According to N12, Zn_Al (site 2 of 2) in ordered AlP0.5Sb0.5 [Pmc21] (1/16 substitution) has a substitution energy E_sub of 0.6 eV.
At the PET-MAD-S 1.6 (machine-learned potential) level, Ta_Zr in Zr2PdAl [P4/mmm] (1/16 substitution) shows a substitution energy E_sub of 0.8 eV.
At the DFT-PBEsol level, Cu_As^× (next to 3 Ni) in Sr2NiCuAs2 [P-6m2] (pure-element reservoirs, 24-atom supercell) (remark: doubtful) shows an E_form of 3.1 eV.
At the DFT-HSE06 level, the (010) facet of imiterite (Ag2HgS2) [P21/c] (11.8 Å thick film) shows an average nearest-neighbour interatomic distance of 2.443 Å, an extent of the slab's atomic coordinates along the surface normal of 10.30 Å and a shortest nearest-neighbor distance of 2.379 Å.